DFT results

Crystal & Space group & System & Theory & Lowest zone-centre optic mode frequency (negative when imaginary) [1/cm] \\
\hline
Ca2RhCuGa & Imm2 & at 1 GPa & HSE06 & 105.0 \\